Simulation summary

| formula | symmetry | functional | remark | result |
|---|---|---|---|---|
| Co24Al5 | I-43m | r2SCAN with spin–orbit coupling | - | spin magnetisation 1.50 T |
| Au6AlSn | C2/m | r²SCAN | - | mean Bader basin volume (Au) 20.7 Å³; mean Bader basin volume (Al) 6.7 Å³; mean Bader basin volume (Sn) 17.8 Å³ |
| Cs2RbTiCl6 | C2/m | HSE06 | - | calculated band gap 2.73 eV |
| PbCuO2Cl | Cmcm | r²SCAN | - | energy of formation -1.03 eV per atom |
| CrMn6Ge6 | P6/mmm | r²SCAN | - | field gradient Vzz (Cr) -1.20 ×10²¹ V/m²; field gradient's asymmetry (Cr) 0.00; quadrupole coupling size (Cr) 4.35 MHz; highest NQR line (Cr) 2.18 MHz; field gradient Vzz (Mn) -5.93 ×10²¹ V/m²; field gradient's asymmetry (Mn) 0.35 |
| BaIr2Cu | R3m | r²SCAN | - | mean Bader basin volume (Ba) 28.1 Å³; mean Bader basin volume (Ir) 24.1 Å³; mean Bader basin volume (Cu) 15.3 Å³ |
| VMnAs | P4/nmm | r²SCAN | - | largest spin moment within a sphere 3.77 μB |
| SrZrSb | P4/nmm | r2SCAN+rVV10 | metallic, and in good metals electrons carry most of the heat | bulk over shear modulus 1.67; longitudinal sound speed 4.18 km/s; transverse sound speed 2.41 km/s; mean sound speed 2.68 km/s; Debye temperature 259 K; minimum lattice thermal conductivity 0.53 W/(m K) |